| Formula | Case | Functional | Outer atoms move out from slab middle (Se) [Å] |
|---|---|---|---|
| 1T-SnSe2(0001) slab | top layer Se, then Sn | r2SCAN+rVV10 | 0.00 |